AgPtO3 (R-3) / DFT (r2SCAN) / density: 9.22 g/cm³ / energy above competing phases: 64 meV/atom / cohesive energy: 3.81 eV/atom / states at Fermi level: 0.51 per eV per atom